DFT results

A Ga atom (neighbours O at 1.83, 1.89, 1.93, 2.02 and 2.07 Å; nearest metal Ga at 2.90 Å; 5.22 Å from the defect) at an O vacancy (charge +1; the missing O was bonded to 3 Ga; nearest metals Ga at 1.9 Å, Ga at 2.3 Å, Ga at 2.5 Å, Ga at 2.7 Å and Ga at 2.9 Å) in amorphous Ga₂O₃ (a-Ga₂O₃) was studied in LAK on r2SCAN geometries (remark: not checked against measurements; a learned potential made the glass; the structure isn't a minimum in HSE06; the isotropic part lacks core polarization; this form is never the stable one in HSE06), where its ⁶⁹Ga Fermi-contact hyperfine constant equals 46.6 MHz, its smallest-magnitude principal value of the ⁶⁹Ga hyperfine tensor equals 45.5 MHz, its gallium-69 principal hyperfine parameter A of intermediate magnitude equals 45.7 MHz and its ⁶⁹Ga HFC tensor principal value of greatest magnitude equals 48.7 MHz. A Ga atom (neighbours O at 1.87, 1.89, 1.89 and 1.96 Å; H at 1.74 Å; nearest metal Ga at 2.87 Å; 1.74 Å from the defect) at an O vacancy holding one H (charge 0; as H on metal; the missing O was bonded to 3 Ga; nearest metals Ga at 1.6 Å, Ga at 1.8 Å, Ga at 2.3 Å, Ga at 3.4 Å and Ga at 3.5 Å) in amorphous Ga-Zn-O with Ga:Zn = 5:1 was studied in LAK on r2SCAN geometries (remark: not checked against measurements; a learned potential made the glass; the isotropic part lacks core polarization; this form is never the stable one in HSE06), where its ⁶⁹Ga Fermi-contact hyperfine constant equals 184 MHz, its smallest-magnitude principal value of the ⁶⁹Ga hyperfine tensor equals 173 MHz, its gallium-69 principal hyperfine parameter A of intermediate magnitude equals 174 MHz and its ⁶⁹Ga HFC tensor principal value of greatest magnitude equals 204 MHz. Within HSE06 on r2SCAN geometries, a Ga atom (neighbours O at 1.88, 1.94, 2.00 and 2.04 Å; H at 1.59 Å; nearest metal Zn at 3.06 Å; 1.59 Å from the defect) at an O vacancy holding one H (charge 0; as H on metal; the missing O was bonded to 2 Ga and 1 Zn; nearest metals Ga at 1.8 Å, Ga at 2.0 Å, Zn at 2.3 Å, In at 3.4 Å and In at 3.9 Å) in low-density a-InGaZnO₄ (ρ = 5.24 g/cm³) (remark: not checked against measurements; a learned potential made the glass; it may ionize in a larger cell; this method's Ga and In couplings were 30 to 70% too small in two measured radicals; the isotropic part lacks core polarization; this form is never the stable one in HSE06) is found to have a ⁶⁹Ga Fermi-contact hyperfine constant of 287 MHz, a smallest-magnitude principal value of the ⁶⁹Ga hyperfine tensor of 274 MHz, a gallium-69 principal hyperfine parameter A of intermediate magnitude of 275 MHz and a ⁶⁹Ga HFC tensor principal value of greatest magnitude of 313 MHz. A Ga atom (neighbours O at 1.82, 1.88 and 1.89 Å; nearest metal Zn at 3.16 Å; 1.81 Å from the defect) with the most spin in its sphere at an O vacancy (charge +1; the missing O was bonded to 2 Ga and 1 Zn; nearest metals Ga at 1.8 Å, Zn at 2.1 Å, Ga at 2.6 Å, Zn at 3.2 Å and Ga at 3.5 Å) in amorphous Ga-Zn-O with Ga:Zn = 1:1 was studied in HSE06 on r2SCAN geometries (remark: not checked against measurements; a learned potential made the glass; this method's Ga and In couplings were 30 to 70% too small in two measured radicals; the isotropic part lacks core polarization; this form is never the stable one in HSE06), where its ⁶⁹Ga Fermi-contact hyperfine constant equals 2322 MHz, its smallest-magnitude principal value of the ⁶⁹Ga hyperfine tensor equals 2245 MHz, its gallium-69 principal hyperfine parameter A of intermediate magnitude equals 2246 MHz and its ⁶⁹Ga HFC tensor principal value of greatest magnitude equals 2476 MHz. Within LAK on r2SCAN geometries, a Ga atom (neighbours O at 1.78, 1.84 and 1.87 Å; nearest metal In at 2.67 Å; 2.27 Å from the defect) at an O vacancy holding one H (charge 0; as H on metal; the missing O was bonded to 1 In and 2 Ga; nearest metals In at 1.9 Å, Ga at 2.0 Å, Ga at 2.3 Å, Ga at 3.2 Å and Ga at 3.6 Å) in amorphous In-Ga oxide (In:Ga = 1:5) (remark: not checked against measurements; a learned potential made the glass; the isotropic part lacks core polarization; this form is never the stable one in HSE06) is found to have a ⁶⁹Ga Fermi-contact hyperfine constant of 1191 MHz, a smallest-magnitude principal value of the ⁶⁹Ga hyperfine tensor of 1121 MHz, a gallium-69 principal hyperfine parameter A of intermediate magnitude of 1123 MHz and a ⁶⁹Ga HFC tensor principal value of greatest magnitude of 1328 MHz. A Ga atom (neighbours O at 1.81, 1.83 and 1.88 Å; nearest metal Zn at 2.88 Å; 1.75 Å from the defect) with the most spin in its sphere at an O vacancy holding one H (charge 0; as H on metal; the missing O was bonded to 1 In, 1 Ga and 1 Zn; nearest metals Ga at 1.7 Å, In at 1.8 Å, Zn at 2.1 Å, Ga at 3.5 Å and Zn at 3.6 Å) in amorphous In-Ga-Zn oxide (In:Ga:Zn = 1:4:1) was studied in HSE06 on r2SCAN geometries (remark: not checked against measurements; a learned potential made the glass; it may ionize in a larger cell; this method's Ga and In couplings were 30 to 70% too small in two measured radicals; the isotropic part lacks core polarization; this form is never the stable one in HSE06), where its ⁶⁹Ga Fermi-contact hyperfine constant equals 1143 MHz, its smallest-magnitude principal value of the ⁶⁹Ga hyperfine tensor equals 1091 MHz, its gallium-69 principal hyperfine parameter A of intermediate magnitude equals 1092 MHz and its ⁶⁹Ga HFC tensor principal value of greatest magnitude equals 1245 MHz.